Calculated properties

We ran DFT (PBE) on a zinc dopant on a gallium site (site 2 of 3) in AlGa3O6 in No. 8 (dopant: Zn, 11.1%) and found that its net spin moment of the cell is 1 μB and its largest spin moment on one atom is 0.091 μB. We ran DFT (PBEsol) on a neutral Ge vacancy (site 5 of 6) in SnSi5Ge6 in P3m1 (48-atom cell) (remark: doubtful: the moment doesn't fit the electron count, so bands are partly filled on this k-mesh) and found that its net spin moment of the cell is 1.121 μB and its largest spin moment on one atom is 0.089 μB. When a carbon dopant on a nitrogen site (site 3 of 4) in InN2Sc in No. 10 (1 in every 12 substituted) is calculated with DFT (PBEsol) (remark: doubtful), the net spin moment of the cell is 0.130 μB and the largest spin moment on one atom is 0.043 μB. We ran DFT (PBEsol) on a nitrogen dopant on an oxygen site (site 2 of 6) in O9Pb3Ti2Zr in No. 25 (dopant: N, 5.56%) (remark: doubtful: the moment doesn't fit the electron count, so bands are partly filled on this k-mesh) and found that its net spin moment of the cell is 0.815 μB and its largest spin moment on one atom is 0.348 μB. When a neutral aluminum vacancy (site 1 of 3) in Al3GaO6 in No. 146 (calculated in a cell of 40 atoms) is calculated with r2SCAN meta-GGA, the net spin moment of the cell is 3 μB and the largest spin moment on one atom is 0.508 μB. When an indium dopant on a zinc site (site 3 of 3) in SeTe5Zn6 in No. 157 (dopant: In, 5.56%) is calculated with DFT (PBEsol) (remark: doubtful), the net spin moment of the cell is 0.240 μB and the largest spin moment on one atom is 0.044 μB. When a neutral silicon vacancy in wurtzite CSi (calculated in a cell of 48 atoms) is calculated with DFT-LDA, the net spin moment of the cell is 2 μB and the largest spin moment on one atom is 0.145 μB. We ran TPSS on a neutral gallium vacancy in GaInN3Sc in No. 44 (-2.4% biaxial strain in the (001) plane ({001} in the parent tetragonal cell), 30-atom supercell) and found that its net spin moment of the cell is 3 μB and its largest spin moment on one atom is 0.509 μB. We ran DFT-LDA on a neutral zirconium vacancy in S4TiZr in No. 164 (calculated in a cell of 24 atoms) (remark: doubtful: the moment doesn't fit the electron count, so bands are partly filled on this k-mesh) and found that its net spin moment of the cell is 1.265 μB and its largest spin moment on one atom is 0.128 μB. When a lead dopant on a vanadium site in B2InO6V in No. 148 (1 in every 4 substituted) is calculated with DFT (PBE), the net spin moment of the cell is 4.999 μB and the largest spin moment on one atom is 1.591 μB. We ran r2SCAN meta-GGA on a neutral hafnium vacancy in rutile HfO2 (calculated in a cell of 24 atoms) and found that its net spin moment of the cell is 4.001 μB and its largest spin moment on one atom is 0.674 μB. We ran WC on C substituting for N (site 1 of 3) in Ga5AlN6 in P31m (16.7% C) (remark: doubtful) and found that its net spin moment of the cell is 0.068 μB and its largest spin moment on one atom is 0.016 μB. We ran DFT (PBE) on a neutral fluorine vacancy (2-fold site) in F4HgMg in No. 65 (-0.8% biaxial strain in the (100) plane ({110} in the parent tetragonal cell), 24-atom supercell) (remark: doubtful) and found that its net spin moment of the cell is 0.102 μB and its largest spin moment on one atom is 0.035 μB. We ran DFT (PBE) on Y substituting for Hf in HfNF in F-43m (1 in 16) and found that its net spin moment of the cell is 1 μB and its largest spin moment on one atom is 0.100 μB. When a nitrogen dopant on a carbon site (site 1 of 2) in C2O4Pb in No. 2 (1 in every 8 substituted) is calculated with r2SCAN+rVV10, the net spin moment of the cell is 1 μB and the largest spin moment on one atom is 0.302 μB. When a neutral tellurium vacancy (site 3 of 5) in a sheet of Bi2Sb2SeTe5 (calculated in a cell of 20 atoms) is calculated with r2SCAN meta-GGA (remark: doubtful), the net spin moment of the cell is 0.221 μB and the largest spin moment on one atom is 0.040 μB.